Computed values

Within r2SCAN, the (10-10) surface of B1 P2 Ru3 Sc3 (P-62m) (5.6 Å film) is found to have a density of states within about 0.2 eV of the Fermi level of 0.599 states/eV per atom. Within r²SCAN+D3(BJ), Ag4 Al1 Sc5 (P4/mmm) is found to have a density of states within about 0.2 eV of the Fermi level of 0.642 states/eV per atom. Within LDA, a sheet of 1T-HfTe2 (P-3m1) (3 layers) is found to have a density of states within about 0.2 eV of the Fermi level of 0.263 states/eV per atom. The (110) surface of Au1 In1 Mg1 (F-43m) (9.1 Å film) was studied in r²SCAN+SOC, where its density of states within about 0.2 eV of the Fermi level equals 0.361 states/eV per atom. Within r²SCAN+SOC, the (11-20) surface of Au1 Cu1 Zr1 (P-6m2) (8.9 Å film) is found to have a density of states within about 0.2 eV of the Fermi level of 0.904 states/eV per atom. A (110) slab of Ni1 Rh5 (about 8 Å thick ({100} on the underlying cubic axes), with Pd for the outermost Ni) was studied in r2SCAN, where its density of states within about 0.2 eV of the Fermi level equals 1.885 states/eV per atom. The (11-20) surface of Cu1 Mg6 Pd2 (P-3m1) (4.6 Å film) was studied in HSE06, where its density of states within about 0.2 eV of the Fermi level equals 0.454 states/eV per atom. Within r²SCAN+rVV10, the (110) surface of Ni3B (I-4) (11.8 Å film) is found to have a density of states within about 0.2 eV of the Fermi level of 0.755 states/eV per atom. Within PBEsol, Mo1 Ta3 (P4/nmm) is found to have a density of states within about 0.2 eV of the Fermi level of 1.054 states/eV per atom. Within HSE12s, the (010) surface of BaCu2Ga5 (Immm) (17.7 Å film) is found to have a density of states within about 0.2 eV of the Fermi level of 0.282 states/eV per atom. The (010) surface of Y6CSe5 (C2/m) (17.8 Å film) was studied in LDA, where its density of states within about 0.2 eV of the Fermi level equals 0.548 states/eV per atom. Within PBEsol, the (11-20) surface of Pt3Ag (R-3m) (8.3 Å film) is found to have a density of states within about 0.2 eV of the Fermi level of 1.537 states/eV per atom. Within PBEsol, the (101) surface of MoSi2-type Ti2Pd (I4/mmm) (5.9 Å film) is found to have a density of states within about 0.2 eV of the Fermi level of 1.341 states/eV per atom. Within r2SCAN, the (100) surface of B2 Mo2 Ta1 (P4/mbm) (12.1 Å film) is found to have a density of states within about 0.2 eV of the Fermi level of 0.451 states/eV per atom. The (001) surface of Cu1 Pt2 (I4/mmm) (22.3 Å film) was studied in LDA+SOC, where its density of states within about 0.2 eV of the Fermi level equals 1.115 states/eV per atom. Within HSE06, the (100) surface of Pd2 Y1 Zn4 (P42/mnm) (11.0 Å film) is found to have a density of states within about 0.2 eV of the Fermi level of 0.381 states/eV per atom. The (100) surface of In3 Ni7 (C2/m) (13.0 Å film) was studied in OFR2, where its density of states within about 0.2 eV of the Fermi level equals 1.087 states/eV per atom. Al2 Ca1 Rh2 (P4/nmm) was studied in PBEsol, where its density of states within about 0.2 eV of the Fermi level equals 0.369 states/eV per atom, its shear modulus (Hill average) equals 34.87 GPa, its Young's modulus (Hill average) equals 94.71 GPa, its elastic constant C11 equals 167.4 GPa, its elastic constant C12 equals 71.85 GPa and its elastic constant C13 equals 92.93 GPa. Within r2SCAN, the (11-20) surface of Mo1 N1 Ta1 (R3m) (4.4 Å film) is found to have a density of states within about 0.2 eV of the Fermi level of 0.456 states/eV per atom. Within rVV10, a (100) film of LaIrAl3 (about 9 Å thick) (remark: doubtful) is found to have a density of states within about 0.2 eV of the Fermi level of 0.639 states/eV per atom. Within r²SCAN+SOC, Se5 Sr1 Y4 (C2/m) is found to have a density of states within about 0.2 eV of the Fermi level of 0.396 states/eV per atom. The (110) surface of Hf1 P2 Sc1 (I41/amd) (7.4 Å film) was studied in HSE06, where its density of states within about 0.2 eV of the Fermi level equals 0.381 states/eV per atom. TiIr2In (P4/mmm) was studied in PBEsol, where its density of states within about 0.2 eV of the Fermi level equals 0.436 states/eV per atom, its mean Fermi velocity equals 5.724 10⁵ m/s, its shear modulus (Hill average) equals 81.77 GPa, its Young's modulus (Hill average) equals 217.0 GPa, its elastic constant C11 equals 353.9 GPa and its elastic constant C12 equals 101.9 GPa. Sc5Ru4Rh (P4/mmm) was studied in optB88-vdW, where its density of states within about 0.2 eV of the Fermi level equals 0.725 states/eV per atom.